DFT results

formula; symmetry; system; functional; result
KNaNiF4; I4mm; -; DFT (r2SCAN); maximum spin magnetic moment on a single atom 1.669 Bohr magnetons
InGa₂P₃; P3m1; ε_biax = -2.4% in the (112̄0) plane; HSE06@PBE; computed E_gap 1.63 eV